Task: estimate the r²SCAN result for F at a vacancy of Ru near Ru on Al's site in tetragonal Ru<sub>2</sub>Al<sub>3</sub> (I4/mmm) (replacing one 2a Al atom) (remark: not checked against measurements).
Answer: formation energy relative to that of off-center F on Al's site, at the 2a Al site -1.78 eV